Calculated properties

Q: What does r²SCAN+rVV10 give for C7H7NO3 (space group P-1, triclinic)?
A: The per-atom electron population of the occupied N(2p) states is 1.9 and the occupied N 2p band center relative to the valence band maximum is -7.97 eV.

Q: What does r²SCAN give for Rh4TaZn3 (space group P4/mmm, tetragonal)?
A: The per-atom electron population of the occupied Ta(5d) states is 3.8, the DOS-weighted average of E − EF over occupied Ta 5d states is -3.59 eV, the per-atom electron population of the occupied Rh(4d) states is 8.6, the DOS-weighted average of E − EF over occupied Rh 4d states is -2.71 eV, the per-atom electron population of the occupied Zn(3d) states is 10 and the DOS-weighted average of E − EF over occupied Zn 3d states is -7.12 eV.

Q: What does r²SCAN+rVV10 give for Au3Gd3Sb4 (space group I-43d, cubic)?
A: The per-atom electron population of the occupied Gd(5d) states is 2.2, the occupied Gd 5d band center relative to the valence band maximum is -2.64 eV, the per-atom electron population of the occupied Gd(4f) states is 7.1, the occupied Gd 4f band center relative to the valence band maximum is -5.48 eV, the per-atom electron population of the occupied Au(5d) states is 9.5 and the occupied Au 5d band center relative to the valence band maximum is -5.19 eV.

Task: estimate the r²SCAN+U result for CaF8LiPu (space group C2, monoclinic).
Answer: per-atom electron population of the occupied Pu(6d) states 1.2, occupied Pu 6d band center relative to the valence band maximum -3.11 eV, per-atom electron population of the occupied Pu(5f) states 4.3, occupied Pu 5f band center relative to the valence band maximum -1.66 eV, per-atom electron population of the occupied F(2p) states 5.5 and occupied F 2p band center relative to the valence band maximum -1.81 eV

Q: What does r²SCAN+rVV10 give for CsAuTe (space group Pmma)?
A: The per-atom electron population of the occupied Cs(5p) states is 6.0, the occupied Cs 5p band center relative to the valence band maximum is -8.78 eV, the per-atom electron population of the occupied Au(5d) states is 9.8, the occupied Au 5d band center relative to the valence band maximum is -3.65 eV, the per-atom electron population of the occupied Te(5s) states is 1.8 and the occupied Te 5s band center relative to the valence band maximum is -10.78 eV.

Task: estimate the r²SCAN result for LiYb(CO3)2 (space group C2/c).
Answer: per-atom electron population of the occupied Yb(5d) states 1.1, occupied Yb 5d band center relative to the valence band maximum -4.33 eV, per-atom electron population of the occupied Yb(4f) states 13.1, occupied Yb 4f band center relative to the valence band maximum -1.45 eV, per-atom electron population of the occupied C(2p) states 1.4 and occupied C 2p band center relative to the valence band maximum -6.05 eV

Task: estimate the r²SCAN+U+rVV10 result for BaCl6CrCs (space group P312, trigonal).
Answer: per-atom electron population of the occupied Cs(5p) states 6.0, occupied Cs 5p band center relative to the valence band maximum -6.06 eV, per-atom electron population of the occupied Ba(5p) states 6.0, occupied Ba 5p band center relative to the valence band maximum -10.57 eV, per-atom electron population of the occupied Cr(3d) states 4.4 and occupied Cr 3d band center relative to the valence band maximum -1.73 eV

Task: estimate the r²SCAN result for Al8Cr5 (space group R3m, rhombohedral).
Answer: per-atom electron population of the occupied Cr(3d) states 5.2, DOS-weighted average of E − EF over occupied Cr 3d states -2.25 eV, per-atom electron population of the occupied Al(3p) states 2.2 and DOS-weighted average of E − EF over occupied Al 3p states -4.02 eV

Task: estimate the r²SCAN+rVV10 result for C6H6CuN5 (space group Pmmn, orthorhombic).
Answer: per-atom electron population of the occupied Cu(3d) states 9.6, occupied Cu 3d band center relative to the valence band maximum -0.73 eV, per-atom electron population of the occupied C(2p) states 2.4, occupied C 2p band center relative to the valence band maximum -6.18 eV, per-atom electron population of the occupied N(2p) states 3.6 and occupied N 2p band center relative to the valence band maximum -4.98 eV

Task: estimate the r²SCAN result for As2Fe4Zr (space group P4_2/mnm, tetragonal).
Answer: per-atom electron population of the occupied Zr(4d) states 3.3, DOS-weighted average of E − EF over occupied Zr 4d states -2.81 eV, per-atom electron population of the occupied Fe(3d) states 6.8, DOS-weighted average of E − EF over occupied Fe 3d states -2.78 eV, per-atom electron population of the occupied As(4s) states 1.6 and DOS-weighted average of E − EF over occupied As 4s states -12.86 eV

Q: What does r²SCAN give for Cu4Ga3Sr2Zn (space group P-4m2, tetragonal)?
A: The per-atom electron population of the occupied Ga(4p) states is 2.9 and the DOS-weighted average of E − EF over occupied Ga 4p states is -2.30 eV.

Q: What does r²SCAN+rVV10 give for C16H17ClN2O4 (space group P-1, triclinic)?
A: The per-atom electron population of the occupied N(2p) states is 3.1, the occupied N 2p band center relative to the valence band maximum is -4.84 eV, the per-atom electron population of the occupied Cl(3p) states is 5.1 and the occupied Cl 3p band center relative to the valence band maximum is -3.18 eV.

Task: estimate the r²SCAN result for AlAsMgO5 (space group C2/c, monoclinic).
Answer: per-atom electron population of the occupied Al(3p) states 0.7, occupied Al 3p band center relative to the valence band maximum -4.63 eV, per-atom electron population of the occupied As(4s) states 0.5, occupied As 4s band center relative to the valence band maximum -9.77 eV, per-atom electron population of the occupied As(4p) states 1.2 and occupied As 4p band center relative to the valence band maximum -5.96 eV

Task: estimate the r²SCAN+rVV10 result for AgAl5Po8 (space group C2, monoclinic).
Answer: per-atom electron population of the occupied Ag(4d) states 9.9, occupied Ag 4d band center relative to the valence band maximum -3.80 eV, per-atom electron population of the occupied Al(3p) states 1.8, occupied Al 3p band center relative to the valence band maximum -4.43 eV, per-atom electron population of the occupied Po(6p) states 4.3 and occupied Po 6p band center relative to the valence band maximum -2.66 eV

Task: estimate the r²SCAN result for AgCu2Sc8 (space group C2/m, monoclinic).
Answer: per-atom electron population of the occupied Sc(3d) states 1.9, DOS-weighted average of E − EF over occupied Sc 3d states -1.09 eV, per-atom electron population of the occupied Cu(3d) states 9.7, DOS-weighted average of E − EF over occupied Cu 3d states -3.28 eV, per-atom electron population of the occupied Ag(4d) states 9.7 and DOS-weighted average of E − EF over occupied Ag 4d states -5.39 eV

Q: What does r²SCAN give for B6O12SZn4 (space group I-43m, cubic)?
A: The per-atom electron population of the occupied Zn(3d) states is 9.9, the occupied Zn 3d band center relative to the valence band maximum is -4.13 eV, the per-atom electron population of the occupied B(2p) states is 1.1, the occupied B 2p band center relative to the valence band maximum is -5.76 eV, the per-atom electron population of the occupied O(2p) states is 5.0 and the occupied O 2p band center relative to the valence band maximum is -3.26 eV.

Task: estimate the r²SCAN result for CGaSc2V (space group P4/mmm, tetragonal).
Answer: per-atom electron population of the occupied Ga(4p) states 2.7, DOS-weighted average of E − EF over occupied Ga 4p states -1.89 eV, per-atom electron population of the occupied C(2p) states 3.5 and DOS-weighted average of E − EF over occupied C 2p states -3.24 eV

Task: estimate the r²SCAN+rVV10 result for Ge2S5Tl2 (space group C2/c, monoclinic).
Answer: per-atom electron population of the occupied S(3p) states 4.5 and occupied S 3p band center relative to the valence band maximum -2.47 eV

Q: What does r²SCAN give for CaCu6Ga4 (space group P-6m2)?
A: The per-atom electron population of the occupied Cu(3d) states is 9.7, the DOS-weighted average of E − EF over occupied Cu 3d states is -3.38 eV, the per-atom electron population of the occupied Ga(4s) states is 1.4, the DOS-weighted average of E − EF over occupied Ga 4s states is -6.63 eV, the per-atom electron population of the occupied Ga(4p) states is 2.7 and the DOS-weighted average of E − EF over occupied Ga 4p states is -3.30 eV.

Task: estimate the r²SCAN result for As4Hf2Ni2Rh2Ti (space group Pm, monoclinic).
Answer: per-atom electron population of the occupied Hf(5d) states 3.1, DOS-weighted average of E − EF over occupied Hf 5d states -3.09 eV, per-atom electron population of the occupied Ti(3d) states 3.0, DOS-weighted average of E − EF over occupied Ti 3d states -2.01 eV, per-atom electron population of the occupied Ni(3d) states 8.9 and DOS-weighted average of E − EF over occupied Ni 3d states -2.21 eV

Task: estimate the r²SCAN result for Pd12PtSb3 (space group P4/mmm, tetragonal).
Answer: per-atom electron population of the occupied Pd(4d) states 9.3, DOS-weighted average of E − EF over occupied Pd 4d states -2.82 eV, per-atom electron population of the occupied Pt(5d) states 9.1, DOS-weighted average of E − EF over occupied Pt 5d states -2.40 eV, per-atom electron population of the occupied Sb(5s) states 1.6 and DOS-weighted average of E − EF over occupied Sb 5s states -9.98 eV

Q: What does r²SCAN give for LaMg4Ni (space group Pmma)?
A: The per-atom electron population of the occupied La(5d) states is 2.9, the DOS-weighted average of E − EF over occupied La 5d states is -1.44 eV, the per-atom electron population of the occupied La(4f) states is 0.1, the DOS-weighted average of E − EF over occupied La 4f states is -1.18 eV, the per-atom electron population of the occupied Ni(3d) states is 9.1 and the DOS-weighted average of E − EF over occupied Ni 3d states is -1.71 eV.

Q: What does r²SCAN+U give for Br5Np2O2 (space group C2/m, monoclinic)?
A: The per-atom electron population of the occupied Br(4p) states is 5.2 and the DOS-weighted average of E − EF over occupied Br 4p states is -1.76 eV.

Task: estimate the r²SCAN+rVV10 result for AgBr5Cs2Hg (space group Cmc2_1, orthorhombic).
Answer: per-atom electron population of the occupied Br(4p) states 5.6 and occupied Br 4p band center relative to the valence band maximum -1.65 eV